Calculated properties

formula	symmetry	theory	result
Pd2Pt5Sc	I4/mmm	r2SCAN meta-GGA	minimum palladium–platinum bond distance d_min 2.77 Å; closest Pt–Pt contact distance 2.79 Å; minimum scandium–platinum bond distance d_min 2.79 Å
Y2ScIn2	P4/mbm	r2SCAN meta-GGA	closest In–In contact distance 2.88 Å; minimum scandium–indium bond distance d_min 3.09 Å; minimum yttrium–indium bond distance d_min 3.11 Å
CdO	P63mc	r2SCAN meta-GGA	minimum cadmium–oxygen bond distance d_min 2.19 Å
AgAu6Mg3	P21/m	r2SCAN meta-GGA	minimum magnesium–gold bond distance d_min 2.77 Å; minimum silver–gold bond distance d_min 2.84 Å; closest Au–Au contact distance 2.86 Å
Al2NiY	Cmcm	r2SCAN meta-GGA	minimum nickel–aluminum bond distance d_min 2.44 Å; minimum yttrium–nickel bond distance d_min 2.83 Å
Br6PuRb2	Fm-3m	r2SCAN+U	minimum plutonium–bromine bond distance d_min 2.75 Å; minimum rubidium–bromine bond distance d_min 3.88 Å
Na2NiRhF8	Cmmm	r2SCAN+U	minimum nickel–fluorine bond distance d_min 1.89 Å; minimum rhodium–fluorine bond distance d_min 1.89 Å; minimum sodium–fluorine bond distance d_min 2.17 Å
Hf4C2BiAs	P-6m2	r2SCAN meta-GGA	minimum hafnium–carbon bond distance d_min 2.29 Å; minimum hafnium–arsenic bond distance d_min 2.72 Å; minimum hafnium–bismuth bond distance d_min 3.12 Å
C17H16Br2N2O2Zn	P-1	r2SCAN+rVV10	minimum nitrogen–hydrogen bond distance d_min 1.03 Å; minimum hydrogen–carbon bond distance d_min 1.08 Å; minimum nitrogen–carbon bond distance d_min 1.28 Å; minimum carbon–oxygen bond distance d_min 1.31 Å; closest C–C contact distance 1.38 Å; minimum carbon–bromine bond distance d_min 1.90 Å
Br6In2NpRb	R3	r2SCAN+U	minimum neptunium–bromine bond distance d_min 2.89 Å; minimum indium–bromine bond distance d_min 3.20 Å; minimum rubidium–bromine bond distance d_min 3.37 Å
Au8Nb	I4/mmm	r2SCAN meta-GGA	minimum niobium–gold bond distance d_min 2.84 Å; closest Au–Au contact distance 2.88 Å
CrCo2Ni	R-3m	r2SCAN meta-GGA	closest Co–Co contact distance 2.43 Å; minimum chromium–cobalt bond distance d_min 2.49 Å; minimum cobalt–nickel bond distance d_min 2.51 Å; minimum chromium–nickel bond distance d_min 2.51 Å
CH8GaN	C2/c	r2SCAN+rVV10	minimum nitrogen–hydrogen bond distance d_min 1.02 Å; minimum hydrogen–carbon bond distance d_min 1.09 Å; minimum hydrogen–gallium bond distance d_min 1.56 Å
BaCuZn	P63/mmc	r2SCAN meta-GGA	minimum copper–zinc bond distance d_min 2.58 Å; minimum barium–zinc bond distance d_min 3.45 Å
Sc3RhGa5	P-62m	r2SCAN meta-GGA	closest Ga–Ga contact distance 2.56 Å; minimum rhodium–gallium bond distance d_min 2.60 Å; minimum scandium–rhodium bond distance d_min 2.75 Å
CoRu2W	P4/mmm	r2SCAN meta-GGA	minimum cobalt–ruthenium bond distance d_min 2.65 Å; minimum tungsten–ruthenium bond distance d_min 2.65 Å
Fe2GeRh5	Pbam	r2SCAN meta-GGA	minimum rhodium–germanium bond distance d_min 2.47 Å; minimum iron–rhodium bond distance d_min 2.56 Å
CoFeTa	Imma	r2SCAN meta-GGA	closest Fe–Fe contact distance 2.38 Å; minimum iron–cobalt bond distance d_min 2.39 Å; minimum tantalum–iron bond distance d_min 2.74 Å
Cd3MgRbSb3	Pmm2	r2SCAN+rVV10	minimum cadmium–antimony bond distance d_min 2.84 Å; minimum magnesium–antimony bond distance d_min 2.85 Å; minimum rubidium–antimony bond distance d_min 3.92 Å
As2Co	Pbca	r2SCAN meta-GGA	minimum cobalt–arsenic bond distance d_min 2.30 Å
Ga2Pt2Y	I4/mmm	r2SCAN meta-GGA	minimum platinum–gallium bond distance d_min 2.54 Å; minimum yttrium–platinum bond distance d_min 3.13 Å
MnPd3Sn4Sr2	P-4m2	r2SCAN meta-GGA	minimum palladium–tin bond distance d_min 2.70 Å; minimum manganese–tin bond distance d_min 2.72 Å; minimum strontium–tin bond distance d_min 3.49 Å
Hf2Na2PbTe6	C2/m	r2SCAN+rVV10	minimum hafnium–tellurium bond distance d_min 2.90 Å; minimum sodium–tellurium bond distance d_min 3.16 Å; minimum lead–tellurium bond distance d_min 3.18 Å
Ge3Pd2Sc	I4/mmm	r2SCAN meta-GGA	minimum palladium–germanium bond distance d_min 2.38 Å; minimum scandium–germanium bond distance d_min 3.01 Å